Computed values

## HfSiC2 in P3m1
DFT-PBEsol results
density: 7.393 g/cm^3
mean nearest-neighbour distance: 1.979 Å
lattice parameter a: 3.291 Å
lattice constant c: 11.05 Å
⟨d_NN⟩ (Hf site, 4-fold coordination): 2.113 Å